DFT results

Q: What does LDA give for Al4P3As (space group P-4m2) (remark: doubtful: it includes the strain energy of another functional's geometry)?
A: The E_form is -0.6 eV per atom.

Q: What does r2SCAN give for WBaF6 (space group P312)?
A: The E_form is -3.0 eV per atom.

Q: What does r2SCAN give for Mg2SiGeSb4 (space group I-4)?
A: The E_form is -0.1 eV per atom.

Q: What does LDA give for Zn2CdS2Se (space group Imm2) (remark: doubtful: it includes the strain energy of another functional's geometry)?
A: The E_form is -0.7 eV per atom.

Task: estimate the PET-OMat-S (machine-learned potential) result for Cu2AgPt (space group Cmmm).
Answer: E_form -0.1 eV per atom

Task: estimate the BEEF-vdW result for ScAs3Se2Te4 (space group R3m).
Answer: E_form -0.4 eV per atom

Task: estimate the optB88-vdW result for InZnGe3 (space group Cm) (remark: doubtful: it includes the strain energy of another functional's geometry).
Answer: E_form 0.2 eV per atom

Task: estimate the PBEsol result for La4Ca3O9 (space group R32).
Answer: E_form -3.1 eV per atom

Q: What does LDA give for In2Ag (space group Fm-3m)?
A: The E_form is -0.1 eV per atom.

Q: What does SG4 give for CuPt-ordered In2AsSb (space group R3m)?
A: The E_form is -0.1 eV per atom.

Task: estimate the HSE06 result for InScN2 (space group P4/nmm).
Answer: E_form -0.9 eV per atom

Q: What does r2SCAN give for AlGaCu2Te4 (space group I-4)?
A: The E_form is -0.4 eV per atom.

Task: estimate the SevenNet-0 (machine-learned potential) result for monoclinic barium bismuth oxide (space group C2/m).
Answer: E_form -1.9 eV per atom

Task: estimate the r2SCAN result for Cu3AsO2Se2 (space group C2).
Answer: E_form -0.4 eV per atom

Q: What does r2SCAN give for Hg3Zn3SeTe5 (space group P3m1)?
A: The E_form is -0.4 eV per atom.

Q: What does r2SCAN give for MgCu2GeSe4 (space group I-4)?
A: The E_form is -0.6 eV per atom.